* Rh at the bcc Mo Σ13 (431)[1̄11] symmetric tilt boundary, substituting for Mo 2.9 Å from the boundary plane, one solute atom per 1.01 nm²: r2SCAN meta-GGA (remark: this method missed its lab check) E_seg vs. substitutional solute in bulk Mo (E_seg < 0: segregation favored) -0.24 eV